Calculated properties

MnSn2O2Cl2 [C2/m], spins up-up-down by LDA+U => maximum local spin moment 4.017 μ_B, E − E(FM start) -8.113 meV per Mn atom
MoRe2Te6 [P-6m2] by PET-OMat-S (machine-learned potential) (remark: doubtful: it includes the strain energy of another functional's geometry) => E_f 0.03 eV per atom